GaTaO₄ [Pnc2] by RPA@r2SCAN → ΔE vs. P2/c order 27.38 meV/atom
LaGa₂ [P6/mmm], -3.6% biaxial strain in the (11-20) plane, other dimensions held by r2SCAN meta-GGA → average DOS within approximately ±0.2 eV of the Fermi level 0.462 states/eV per atom, mean carrier speed at the Fermi energy 5.107 10⁵ m/s, ΔE vs. the undeformed cell 38.62 meV/atom, average in-plane normal stress (+ tensile, − compressive) -7.664 GPa
TaCo₄Al₅ [P4/mmm], +1% biaxial strain in the (001) plane by r2SCAN meta-GGA → unit cell dimension a 2.856 angstrom, unit-cell parameter c 15.24 angstrom, theoretical density 7.370 g cm⁻³, mean nearest-neighbour distance 2.495 angstrom, shortest bond length from Al to its first coordination sphere 2.452 angstrom, first-shell Al bond distance (max.) 2.463 angstrom
TiNb₄ [I4/m], at 3 GPa by r2SCAN meta-GGA → ΔV/V -1.799 %
ordered YGa₂Sc₀.₅Al₀.₅N₄ [Amm2], -1% uniaxial strain along [001] by DD-r2SCANH → theoretical E_g 2.9 eV
Ce₃Ni₂B₂N₃ [I4/mmm], +1% biaxial strain in the (001) plane by r2SCAN meta-GGA → perpendicular strain ε_⊥ along the (001) normal -0.682 %
Pt₆Mn₅Cu [C2/m] by HSEsol (remark: not the ground state) → net magnetic moment μ 1.9 μB/atom
In₂Tl₂Al₃Bi₇ [R3m] by SevenNet-0 (machine-learned potential) → softest optical mode frequency at q = 0 (negative if unstable) 10.70 1/cm